{"formula": "Si etch reaction in which HF(aq) and H3O⁺(aq) cleave the Si-Si bond of the model cluster Si(SiH3)2F-SiH3", "case": "3 further explicit waters, etchant at 1 mol/L, its parts already together, associative path", "xc": "LC-ωPBE-D3(BJ)/SMD//B3LYP-D4", "remark": "this method missed its lab check; the change with temperature is unreliable", "log10(k_Eyring/s⁻¹) per bond at 80 °C with 1 mol/L pre-associated etchant": -10.6}
{"formula": "HfO2", "sg": "Pca21", "case": "Lu on Hf's site, charge +1, spin 1, about C1 symmetry", "xc": "HSE06 hybrid DFT", "remark": "a lower, rearranged state exists; the electron may be partly the host's own", "spin population summed over all Hf atoms [electrons]": -0.08, "spin population summed over all Lu atoms [electrons]": 0.01, "spin population summed over all O atoms [electrons]": 2.07}